Simulation summary

When C22H24N2O8 (space group P-1) is calculated with r2SCAN+rVV10, the E above hull is 156 meV per atom, the cohesive energy per atom is 4.98 eV per atom and the theoretical density is 1.48 g/cm³. When ZrCuIn (space group P-62m) is calculated with r²SCAN, the unscreened plasma frequency is 1.35 eV, the Fermi velocity v_F (rms) is 1.82 ×10⁵ m/s, the ρ_0λ product is 55.5 ×10⁻¹⁶ Ω m², the ω_p,min is 1.30 eV, the max. plasma freq. is 1.45 eV and the ρ_0λ along the best axis is 55.2 ×10⁻¹⁶ Ω m². When Ag₂MnSbSe₄ (space group Pmn2₁, #31) is calculated with r2SCAN+rVV10, the worst-axis resistivity scaling figure of merit ρ_0 × λ is 536 ×10⁻¹⁶ Ω m² and the transport spin polarisation is 20 %. We ran r2SCAN+rVV10 on C3H6N6O5 (space group P21/c) and found that its Bader partial charge averaged over C sites is 1.30 e, its Bader partial charge averaged over H sites is 0.50 e, its Bader partial charge averaged over O sites is -0.66 e and its Bader partial charge averaged over N sites is -0.60 e. We ran r2SCAN+rVV10 shifted to the HSE06 gap on AsN₂H₆ (space group P1̄, #2) and found that its refractive index nearly perpendicular to (100) at a wavelength of 589 nm is 0.79, its index of refraction at 589 nm for light polarized 13° from the c-axis is 1.85 and its 589 nm refractive index along an indicatrix axis inclined at 26° to b is 2.14. When NiPtZn₂ (space group P4/mmm, #123) is calculated with r²SCAN, the absorptive part of the interband relative permittivity at 0.5 eV is 20, the absorptive part of the interband relative permittivity at 0.75 eV is 17, the absorptive part of the interband relative permittivity at 1 eV is 16, the absorptive part of the interband relative permittivity at 1.25 eV is 21, the absorptive part of the interband relative permittivity at 1.5 eV is 20 and the absorptive part of the interband relative permittivity at 2 eV is 16. We ran r2SCAN+U+rVV10 on NaMnInCl₄ (space group P2₁/m, #11) and found that its enthalpy of formation is -1.49 eV per atom. We ran r²SCAN on NaLuBeSe₃ (space group Cmcm, #63) and found that its electron m* (∥ a) is 0.28 mₑ, its electron effective mass along b is 0.92 mₑ and its electron effective mass along the c axis is 1.0 mₑ. When MgCo₂Al (space group P4/mmm, #123) is calculated with r²SCAN, the volume-normalised absorption cross-section of a small spherical particle in water over 400–700 nm is 18 μm²/μm³ and the volume-normalised absorption cross-section of a small spherical particle in water over 700–1350 nm is 5.0 μm²/μm³. When AgAsSe2 (space group R-3) is calculated with r2SCAN+rVV10, the selenium 4p band centre (filled states only, valence band top at zero) is -3.04 eV. We ran r2SCAN+rVV10 on C14H13Cl2NO4 (space group P-1) and found that its m_h at 4° to the (001) plane normal is 7.5 mₑ and its hole mass m_h at 4° off the b-axis is 40 mₑ. We ran r2SCAN+rVV10 on C₁₃H₁₄CdCl₂N₂ (space group P2/c, #13) and found that its elastic stiffness constant C46 is -1.5 GPa. When CsNaZnI₄ (space group P2₁/m, #11) is calculated with r2SCAN+rVV10, the enthalpy of formation is -1.23 eV per atom. When V₃CoRu₂ (space group Cmmm, #65) is calculated with r²SCAN, the enthalpy of formation is -0.27 eV per atom. We ran r2SCAN+rVV10 on Cs₂ZnSiSe₄ (space group Fddd, #70) and found that its E above hull is 2 meV per atom, its cohesive energy per atom is 3.45 eV per atom and its theoretical density is 4.29 g/cm³. When La₆As₃TeS₂ (space group C2/m, #12) is calculated with r2SCAN+rVV10, the volume-normalised absorption cross-section of a small spherical particle in water over 400–700 nm is 9.1 μm²/μm³ and the volume-normalised absorption cross-section of a small spherical particle in water over 700–1350 nm is 22 μm²/μm³. We ran r2SCAN+rVV10 on KTlTcCl₆ (space group P3̄1c, #163) and found that its minimum Tc–Cl interatomic distance is 2.36 Å, its minimum K–Cl interatomic distance is 3.11 Å and its minimum Tl–Cl interatomic distance is 3.14 Å. When Y5Ru2Rh (space group I4/mcm) is calculated with r²SCAN, the ħω_p (intraband, unscreened) is 1.93 eV, the smallest principal value of unscreened ħω_p is 1.86 eV, the lowest plasmon energy is 10.56 eV, the solar energy absorption of an opaque layer is 42 %, the luminous transmittance T_lum for a 10 nm thin film is 21 % and the width of the hyperbolic region is 0.00 eV. We ran r2SCAN+rVV10 shifted to the HSE06 gap on NaCa₂BiCl₈ (space group P2/m, #10) and found that its E_onset (direct absorption, α = 1/μm) is 4.64 eV, its calculated absorption threshold measured from the band-gap energy is 0.00 eV, its E_onset (direct absorption, α = 10/μm) is 4.85 eV, its coefficient of direct absorption for 589 nm light is 0.00 per μm and its ideal PCE at 0.5 μm absorber thickness (direct transitions only) is 0.0 %. When Ba2Ir2Si2B (space group C2/m) is calculated with r²SCAN, the density of states at the Fermi level is 0.33 per eV per atom. We ran r²SCAN on LaNi₄Ga (space group P6̄m2, #187) and found that its V/N is 14.7 Å3/atom. We ran r2SCAN+rVV10 on C₁₇H₁₆N₂ (space group P1̄, #2) and found that its elastic stiffness constant C45 is 0.1 GPa, its elastic stiffness constant C46 is 1.4 GPa and its elastic stiffness constant C56 is 1.6 GPa. We ran r²SCAN on Rh₂IrIn₃ (space group Cmmm, #65) and found that its unscreened plasma frequency is 4.17 eV, its Fermi velocity v_F (rms) is 4.34 ×10⁵ m/s, its ρ_0λ product is 16.4 ×10⁻¹⁶ Ω m², its ω_p,min is 3.88 eV, its max. plasma freq. is 4.44 eV and its ρ_0λ along the best axis is 13.7 ×10⁻¹⁶ Ω m². When Rb₂AgBiF₆ (space group P2₁/c, #14) is calculated with r²SCAN, the minimum Bi–F interatomic distance is 2.26 Å, the minimum Ag–F interatomic distance is 2.42 Å and the minimum Rb–F interatomic distance is 2.82 Å. When Li₄HI₅ (space group Cm, #8) is calculated with r2SCAN+rVV10, the electron m* (∥ a) is 1.1 mₑ, the electron effective mass along b is 1.2 mₑ and the out-of-plane (⊥ ab) electron effective mass m* is 12 mₑ. When Ir-193 Mossbauer data on La₃IrSn₃ (space group C2/m, #12) is calculated with r²SCAN, the Ir isomer shift δ (vs. Ir metal) is 0.25 mm/s. We ran r²SCAN on LaTiPt2Al (space group I-4m2) and found that its elastic stiffness constant C11 is 157 GPa, its elastic stiffness constant C12 is 116 GPa, its elastic stiffness constant C13 is 109 GPa, its elastic stiffness constant C33 is 175 GPa, its elastic stiffness constant C44 is 29.4 GPa and its elastic stiffness constant C66 is 32.3 GPa. We ran r²SCAN on Mg₂CdZnO₄ (space group I4̄2m, #121) and found that its bulk modulus B_0 is 125 GPa. When Nb₇Ni₆ (space group R3̄m, #166) is calculated with r²SCAN, the shear modulus is 93.0 GPa, the Young's modulus E is 243 GPa, the Poisson's ratio is 0.31, the theoretical density is 8.95 g/cm³, the inverse volume compressibility is 208 GPa and the A_U is 0.10. We ran r²SCAN on Sr₂CaWN₄ (space group Pmn2₁, #31) and found that its Bader partial charge averaged over Sr sites is 1.48 e, its Bader partial charge averaged over Ca sites is 1.49 e, its Bader partial charge averaged over W sites is 2.38 e and its Bader partial charge averaged over N sites is -1.71 e. When La₆Al₂Sn (space group Immm, #71) is calculated with r²SCAN, the net magnetization is 0.028 T and the spin polarization ratio at the Fermi level is 17 %. When SnTaSe₂ (space group P6₃/mmc, #194) is calculated with r²SCAN, the bulk modulus B_0 is 67 GPa.